Crystal	Space group	System	Functional	Result	expt.
ordered W0.25Mo0.75Se2	P-6m2, hexagonal	-	rev-vdW-DF2	crystallographic density Dx 7.428 g/cc; average distance from each atom to its closest neighbor 2.541 Å; lattice parameter a 3.303 Å; length of lattice vector c 26.11 Å; mean distance between the selenium site and the 3 closest atoms 2.541 Å	-
ordered PbTe0.75Se0.25	Pm-3m, cubic	-	PBEsol	crystallographic density Dx 8.344 g/cc; average distance from each atom to its closest neighbor 3.178 Å; lattice parameter a 6.357 Å; mean distance between the lead site and the 6 closest atoms 3.178 Å	-
CdCu3S2Se2	P3m1	-	PBE	crystallographic density Dx 5.117 g/cc; average distance from each atom to its closest neighbor 2.342 Å; lattice parameter a 3.883 Å; length of lattice vector c 13.05 Å; mean distance between the copper site and the 4 closest atoms 2.361 Å	-
cubic Laves phase Au2Na	-	-	PBE	crystallographic density Dx 11.08 g/cc	-
MoW2N3	I4/mmm	-	r2SCAN	crystallographic density Dx 13.61 g/cc; average distance from each atom to its closest neighbor 2.122 Å; lattice parameter a 2.897 Å; length of lattice vector c 14.70 Å; mean distance between the molybdenum site and the 6 closest atoms 2.331 Å	-
rocksalt zirconium(III) nitride	Fm-3m, cubic	uniaxial strain ε = -0.8% along [001]	PBE	crystallographic density Dx 7.247 g/cc; average distance from each atom to its closest neighbor 2.279 Å; minimum first-shell coordination distance d_min of N 2.279 Å; maximum first-shell N–neighbour separation r_max 2.300 Å; avg. transverse strain εT 0.142 %	unstrained ZrN (fcc, Fm-3m): density 7.09 g/cm³
GeBi2Sb2Se7	P3m1, trigonal	-	rVV10	crystallographic density Dx 6.321 g/cc; average distance from each atom to its closest neighbor 2.895 Å; lattice parameter a 4.160 Å; length of lattice vector c 22.56 Å; average Se-site bond length (first coordination sphere) 2.968 Å	-
NbCu3Te2S2	Cmm2, orthorhombic	-	r2SCAN	crystallographic density Dx 5.327 g/cc; average distance from each atom to its closest neighbor 2.397 Å; lattice parameter a 7.960 Å; unit cell dimension b 8.292 Å; length of lattice vector c 5.695 Å; mean distance between the tellurium site and the 4 closest atoms 2.624 Å	-